First-principles data

| crystal | symmetry | case | functional | remark | result |
|---|---|---|---|---|---|
| amorphous TiO2 with 4.1 OH/nm² | - | reaction O-H* + Ru(EtCp)(NC4H4) → O-Ru(NC4H4)* + EtCpH (Ru(EtCp)(NC4H4) = (ethylcyclopentadienyl)(pyrrolyl)ruthenium), supercell area of 1.46 nm² | rev-vdW-DF2//r2SCAN+rVV10 | not checked against measurements; one patch of a glass that a learned potential made | ΔE_rxn (separated reactants → adsorbed products) 0.09 eV |
| the reaction CH3C(C)CHC(C)CH3* → CH3C(C)CH* + CH3CC* on Ru(0001) | - | - | rev-vdW-DF2 | this method missed its lab check | Ea from the adsorbed reactant 1.47 eV |
| β-Si3N4 | P63/m | As on Si's site | r2SCAN with HSE06 band edges | a further charge may be stable; this method missed its lab check | most positive thermodynamically stable charge state 1 e; lowest stable defect charge state -3 e |
| cubic ordered In0.75Al0.25As | P-43m | interstitial sodium atom, atomically ordered alloy | r2SCAN+rVV10 | - | sodium Bader net charge at a total defect charge of +1 0.80 e |
| the gas-phase dissociative ionization e⁻ + MoO2FCl → MoO2Cl + F⁺ + 2 e⁻ | - | - | PBE0-D3(BJ)//ωB97X-D3(BJ) | not checked against measurements | thermodynamic energy threshold E_thr at 0 K 22.90 eV |
| hydroxylated α-quartz SiO2(0001) (9.7 geminal silanols/nm²) | - | etch step (*O)2SiF2 + CH3F(g) → (*O)SiF3 + *OCH3 (CH3F breaking the Si-O back bond), in-plane cell area of 1.44 nm² | transition-state theory on r2SCAN+rVV10 | this method missed its lab check on barriers | base-10 logarithm of the reaction rate in s⁻¹ per unoccupied site, starting from the gaseous reactant at 1 Torr and 25 °C -44.5; base-10 logarithm of the reaction rate in s⁻¹ per unoccupied site, starting from the gaseous reactant at 1 Torr and 250 °C -24.9; base-10 logarithm of the reaction rate in s⁻¹ per unoccupied site, starting from the gaseous reactant at 1 Torr and 600 °C -14.2; log₁₀[k(25 °C)/s⁻¹] for reaction from the adsorbed complex -41.6; log₁₀[k(250 °C)/s⁻¹] for reaction from the adsorbed complex -19.3; log₁₀[k(600 °C)/s⁻¹] for reaction from the adsorbed complex -7.3 |
| amorphous In-Ga-Zn oxide (In:Ga:Zn = 3:1:2) | - | Zn atom (bonded to 4 O; 3.98 Å from the defect) at an O vacancy (charge +2; the missing O was bonded to 1 In, 1 Ga and 2 Zn; nearest metals Zn at 2.0 Å, Zn at 2.3 Å, In at 2.6 Å, Ga at 2.6 Å and In at 3.3 Å) | r2SCAN meta-GGA | such values missed their lab check; a learned potential made the glass | ⁶⁷Zn NQCC (C_Q) 19.3 MHz; EFG asymmetry parameter η 0.61 |
| the gas-phase ion-pair formation e⁻ + WOCl4(OH2) → WCl4(OH2)⁺ + O⁻ + e⁻ | - | - | r2SCAN-D4//ωB97X-D3(BJ) | not checked against measurements | thermodynamic energy threshold E_thr at 0 K 12.32 eV |
| clean Si(001)-(2×1) with rebonded SB steps | - | reaction SiH3CH3(g) → SiH2CH3* + H* (dissociative adsorption) at the two atoms of the upper terrace's last dimer (bare Si and bare Si), surface supercell of 4.73 nm² | transition-state theory on HSE06-D3(BJ)//r2SCAN+rVV10 | r2SCAN+rVV10 missed its lab check on barriers; a structure isn't fully relaxed; the steps were kept buckled, though a level form with spins is lower in some methods | lg(k/s⁻¹), adsorbed state → TS, at 400 °C 10.6; lg(k/s⁻¹), adsorbed state → TS, at 600 °C 10.9; lg(k/s⁻¹), adsorbed state → TS, at 800 °C 11.2; lg(k/s⁻¹), adsorbed state → TS, at 1000 °C 11.3 |
| the gas-phase reaction TaF4(OtBu) → TaF3(OtBu) + F | - | - | a collision-limit estimate on ωB97M(2)//PBE0-D3(BJ) | not checked against measurements | upper-bound log10 k(p→∞) at 200 °C, with k in s⁻¹ -46.5; upper-bound log10 k(p→∞) at 300 °C, with k in s⁻¹ -35.2; upper-bound log10 k(p→∞) at 400 °C, with k in s⁻¹ -27.3 |
| pair of bare Ru(0001) and, as its reference, amorphous SiO2 with 4.1 OH/nm² | - | initial uptake of (ethylcyclopentadienyl)(pyrrolyl)ruthenium after the inhibitor acetylacetone (enol) (100 Pa; a layer with a one-molecule gap in each cell wherever it stays), 10 Pa precursor partial pressure | transition-state theory on rev-vdW-DF2//r2SCAN+rVV10 (no better than guessing on published processes) | this method missed its lab check on sticking probabilities; first steps on ideal surfaces, not a film's selectivity; one patch of a glass that a learned potential made; the limits are for a further step that takes 1 s or no time; the slab has a lower form; this approach missed its lab check on selectivity; uptake on Ru(0001) is rough; uptake on SiO2 is rough | lower bound on log10(r_uptake on Ru(0001) / r_uptake on SiO2) at 150 °C -2.6; lower bound on log10(r_uptake on Ru(0001) / r_uptake on SiO2) at 250 °C 0.2; lower bound on log10(r_uptake on Ru(0001) / r_uptake on SiO2) at 350 °C -2.5; upper limit of log10(R_Ru(0001)/R_SiO2) for uptake at 150 °C 6.9; upper limit of log10(R_Ru(0001)/R_SiO2) for uptake at 250 °C 5.6; upper limit of log10(R_Ru(0001)/R_SiO2) for uptake at 350 °C 4.8 |
| amorphous InZnO_x (In/Zn = 1/1) | - | Zn atom (bonded to 4 O at 1.89 to 2.08 Å) (the higher in coupling of 2 such), quenched sample no. 2, free of defects | r2SCAN with semicore states | such values missed their lab check; a learned potential made the glass | ⁶⁷Zn NQCC (C_Q) 35.7 MHz |
| bare m-HfO2(-111) surface | - | C atom (in C3H9Si; bonded to 3 H and Si; one of 3 alike) of the adsorbed product of the step SiMe3Cl → SiMe3* + Cl*, surface coverage 0.76 nm⁻² | PBEsol ΔSCF on r2SCAN+rVV10 geometries | its lab check passed, but had no case like this; the product may have lower forms | C 1s core ionization energy (relative to the vacuum level of the surface with no adsorbate, calibrated using one experimental peak) 289.12 eV |
| reaction Ir(acac)3(g) + 21/2 O2(g) → Ir(s) + 9 CO2(g) + 6 CO(g) + 15/2 H2(g) + 3 H2O(g) | - | acac: acetylacetonate | ωB97M(2) with measured sublimation enthalpies | the same calculation in ωB97M-V missed its lab check | heat of reaction at 298 K (ΔH) -38.52 eV |
| free-standing HfO2 slab (parent phase: monoclinic P21/c, orientation: (001), cation layers: 6) | - | 2×1 cell, bare, doped with 1 La for Hf and 1 interstitial H per 53 Å² cell, dopants in the middle layers | r2SCAN+rVV10 | not checked against measurements | E_sol (from H2O and hexagonal La2O3, releasing m-HfO2) 0.948 eV per La; unsigned change in vacuum-level step relative to the undoped film 0.22 eV |
| gaseous Hf(NMe2)2(OEt) | - | name: bis(dimethylamido)(ethoxo)hafnium | B2GP-PLYP-D3(BJ)//ωB97X-D3(BJ) | not checked against measurements | vertical ionization energy 5.59 eV; adiabatic ionization energy 5.34 eV; vertical electron affinity (VEA) 0.19 eV; EA_adiab 0.24 eV; vertical electron detachment energy of the anion 0.40 eV |
| loss of one H atom from adsorbed NHNH to the Rh(111) surface, leaving NHN* and H* | - | - | rev-vdW-DF2 | - | N-H separation at the saddle point for the dissociating bond 1.46 Å; imaginary frequency of the transition state (magnitude, rigid slab) 1095 cm⁻¹; Q_ads^TS (Bader, net) -0.39 e; zero-point vibrational energy correction to the forward reaction barrier -0.20 eV |
| GaAs:Te (F-43m, N_Te = 6.9×10²⁰ cm⁻³, 3.12% of As sites) | - | neutral dopant in a -43m configuration, repeated periodically, cell clamped at the dopant-free r2SCAN lattice | r2SCAN meta-GGA | not checked against measurements | average first-shell distance around tellurium 2.677 Å; displacement of the Te atom from its ideal lattice site 0.00 Å; avg. NN bond length of the replaced host atom (undoped) 2.454 Å |
| a shorted capacitor of tetragonal (P4mm) BaTiO3 (001) between Ir-ended IrAl(001) electrodes | - | 17 cation planes thick, ending in BaO, CsCl-type IrAl strained to fit the film, abrupt single-domain model, planes counted from the interface that the polarization points away from | r2SCAN+rVV10 | not checked against measurements; the electrode is strained by up to 6.2% | Bader charge averaged over the cations in cation plane 7 1.57 e; Bader charge averaged over the cations in cation plane 8 2.28 e; Bader charge averaged over the cations in cation plane 9 1.57 e; Bader charge averaged over the cations in cation plane 10 2.28 e; Bader charge averaged over the cations in cation plane 11 1.56 e; Bader charge averaged over the cations in cation plane 12 2.28 e |
| In2O3 (amorphous) | - | In atom (bonded to 6 O; to 5 O without the defect; 3.14 Å from the defect) at an O vacancy (charge +2; the missing O was bonded to 4 In; nearest metals In at 1.9 Å, In at 2.3 Å, In at 2.6 Å, In at 2.8 Å and In at 3.0 Å) | LAK on r2SCAN geometries | such values missed their lab check, which had only other elements; a learned potential made the glass | quadrupole coupling constant C_Q of ¹¹⁵In -209 MHz |
| neutral F atom interacting with a neutral K atom in vacuum | - | lowest electronic state found, head-on collision, vs. center-of-mass energy | scalar-relativistic CCSD(T) | not checked against measurements | closest-approach distance at 1 eV 1.488 Å; closest-approach distance at 3 eV 1.422 Å; closest-approach distance at 10 eV 1.259 Å; closest-approach distance at 30 eV 1.014 Å; closest-approach distance at 100 eV 0.767 Å; closest-approach distance at 300 eV 0.575 Å |
| the aqueous cleavage of the Si-O bond of Si(C3H7)(OH)2-OSiH3 (a cluster model of a low-k film or a silane's monolayer) by HF | - | 3 further explicit waters, etchant at 1 mol/L, associative path | r2SCAN-D4/SMD//B3LYP-D4 | this method missed its lab check | complexation free energy at 25 °C (reactant complex minus separated reactants) 11.7 kJ mol⁻¹; Gibbs energy of activation for TS1 measured from the separated reactants (Si-F formation and H transfer, 25 °C) 59.5 kJ mol⁻¹; ΔG of the first intermediate (adduct) vs. separated reactants at 25 °C 54.1 kJ mol⁻¹; relative Gibbs energy of the adduct INT2 (25 °C, separated reactants as zero) 46.9 kJ mol⁻¹; relative Gibbs energy of the post-reaction complex (25 °C, separated reactants as zero) 7.9 kJ mol⁻¹ |
| MoF5 + CH3 → MoF4 + CH3F (abstraction, gas phase) | - | - | ωB97X-D3(BJ) | - | charge on Mo in the first product from Hirshfeld population analysis 1.01 e; interatomic distance R(C-F) of the newly created bond in the second product 1.39 Å; MBO(C–F) for the new bond in the second product 0.86; Hirshfeld charge on C in the second product -0.01 e |
| amorphous In-Ga-Zn-O (In:Ga:Zn = 2:2:1) | - | Ga atom (bonded to 5 O at 1.88 to 2.31 Å), quenched sample no. 6, free of defects | r2SCAN meta-GGA | such values missed their lab check; a learned potential made the glass | ⁷¹Ga quadrupole coupling constant (C_Q) -10.1 MHz; EFG asymmetry parameter η 0.67 |